{"formula": "LaLu3O6", "sg": "R3, rhombohedral", "xc": "r2SCANh", "calculated least direct gap [eV]": 5.55, "density [g/cm³]": 8.79, "energy above competing phases [meV/atom]": 52}